First-principles data

When a substitutional aluminum impurity at the magnesium site (Al_{Mg}) in sodalite-type Mg4P6N12S is calculated with hybrid DFT (HSE06), the transition level (+/-) above Ev is 5.25 eV, the transition level (+/-) below Ec is 1.10 eV, the transition level (-/3-) above Ev is 6.25 eV and the transition level (-/3-) below Ec is 0.10 eV. We ran PBE0 on a vacancy on the oxygen sublattice (V_{O}) in quartz-type germanium oxide (remark: at or just beyond a band edge in HSE06) and found that its acceptor ionization energy (0/-) is 6.16 eV and its acceptor level (0/-) below Ec is 0.05 eV. When Ni on Ge's site in Sr2GeSe4 (Ama2) is calculated with hybrid DFT (HSE06), the double donor level (2+/+) above Ev is 0.11 eV, the double donor level (2+/+) below Ec is 2.59 eV, the donor level (+/0) above Ev is 0.38 eV, the donor ionization energy (+/0) is 2.33 eV, the acceptor ionization energy (0/-) is 0.69 eV and the acceptor level (0/-) below Ec is 2.01 eV. We ran r²SCAN+rVV10 with HSE06 band edges on the silicon interstitial (Si_{i}) in zinc-blende indium(III) phosphide and found that its transition level (2+/0) above Ev is 1.19 eV and its transition level (2+/0) below Ec is 0.22 eV. We ran hybrid DFT (HSE06) on a zirconium self-interstitial (Zr_{i}) in ZrOTe (P4/nmm) and found that its triple donor level (3+/2+) above Ev is 0.48 eV and its triple donor level (3+/2+) below Ec is 0.81 eV. We ran r²SCAN+rVV10 with HSE06 band edges on a titanium self-interstitial (Ti_{i}) in RbTi2Br9 (P2/c) (remark: further charges may be stable) and found that its triple donor level (3+/2+) above Ev is 0.93 eV, its triple donor level (3+/2+) below Ec is 1.77 eV, its double donor level (2+/+) above Ev is 1.47 eV, its double donor level (2+/+) below Ec is 1.22 eV, its donor level (+/0) above Ev is 1.88 eV and its donor ionization energy (+/0) is 0.82 eV. We ran r²SCAN+rVV10 with HSE06 band edges on a substitutional lithium impurity at the magnesium site (Li_{Mg}) in Mg2Al2Se5 (P-3m1) (remark: further charges may be stable) and found that its acceptor ionization energy (0/-) is 0.56 eV and its acceptor level (0/-) below Ec is 1.57 eV. We ran r²SCAN+rVV10 with HSE06 band edges on a substitutional aluminum impurity at the magnesium site (Al_{Mg}) in ordered MgSnAs1.5P0.5 (C2) and found that its donor level (+/0) above Ev is 1.47 eV and its donor ionization energy (+/0) is 0.01 eV. When In vacancy in Sr2InTaO6 (I4/m) is calculated with r²SCAN with HSE06 band edges (remark: further charges may be stable; The perfect crystal gains by a distortion that a defect or a carrier set off in another calculation, so it is probably unstable at 0 K, and these numbers are for the undistorted form), the transition level (+/3-) above Ev is 1.52 eV and the transition level (+/3-) below Ec is 4.38 eV. We ran hybrid DFT (HSE06) on a substitutional nitrogen impurity at the sulfur site (N_{S}) in ordered Mg0.8Cd0.2S (I-4m2) (4f site at (0, 0.5, 0.65)) and found that its triple donor level (3+/2+) above Ev is 0.29 eV, its triple donor level (3+/2+) below Ec is 3.45 eV, its double donor level (2+/+) above Ev is 0.52 eV, its double donor level (2+/+) below Ec is 3.22 eV, its donor level (+/0) above Ev is 0.76 eV and its donor ionization energy (+/0) is 2.98 eV. When a substitutional silicon impurity at the aluminum site (Si_{Al}) in AgCuAl2Se4 (I-42m) is calculated with r²SCAN with HSE06 band edges, the donor level (+/0) above Ev is 1.50 eV, the donor ionization energy (+/0) is 0.24 eV, the acceptor ionization energy (0/-) is 1.52 eV and the acceptor level (0/-) below Ec is 0.23 eV. When interstitial P in CaAgP (P-62m) is calculated with hybrid DFT (HSE06) (remark: further charges may be stable), the acceptor ionization energy (0/-) is 0.02 eV and the acceptor level (0/-) below Ec is 0.13 eV. We ran r²SCAN with HSE06 band edges on a substitutional aluminum impurity at the silicon site (Al_{Si}) in monoclinic dibarium magnesium disilicate (remark: further charges may be stable) and found that its acceptor ionization energy (0/-) is 1.86 eV and its acceptor level (0/-) below Ec is 4.39 eV. When S vacancy in Bi3GaS6 (Cmc21) (site 8b at 0.16 0.03 0.29) is calculated with r²SCAN+rVV10 with HSE06 band edges (remark: further charges may be stable), the transition level (2+/0) above Ev is 1.59 eV and the transition level (2+/0) below Ec is 0.56 eV. When the scandium–carbon complex (Sc_{Al}–C_{N}) in 2H-aluminium nitride is calculated with hybrid DFT (HSE06) (remark: C_N–Sc_Al(+4) may not be converged), the transition level (4+/3+) above Ev is 0.27 eV and the transition level (4+/3+) below Ec is 5.33 eV. When Ge on As's site in As2O5 (P41212) (site 4a at 0.1 0.1 0) is calculated with hybrid DFT (HSE06), the donor level (+/0) above Ev is 0.63 eV, the donor ionization energy (+/0) is 3.06 eV, the acceptor ionization energy (0/-) is 1.07 eV and the acceptor level (0/-) below Ec is 2.62 eV.